According to hybrid DFT (HSE06), monoclinic Ba3ZnInGe2 (C2/c) (remark: doubtful: it includes the strain energy of another functional's geometry) has an energy of mixing from Ba3Zn2Ge2 and Ba3In2Ge2 in the Immm structure of 1.772 meV/atom.